| compound | symmetry | theory | energy of formation [eV/atom] |
|---|---|---|---|
| La2FeN3 | Immm | r²SCAN | -1.19 |
| Al₃Cu₂FeZr₂Sc | Amm2, no. 38 | r²SCAN | -0.40 |
| TiH₂Cl₃ | P6₃/mmc, no. 194 | r2SCAN+U+rVV10 | -1.24 |
| sodium thallium zirconium chloride (NaTlZrCl₆) | P3̄1c, no. 163 | r2SCAN+rVV10 | -1.97 |